Formula, Space group, Case, Method, Work function Φ [eV]
cubic ScMg2Ag (111), #216, "terminated by a half-occupied layer of Mg, with Mg and Ag beneath", r²SCAN, 3.14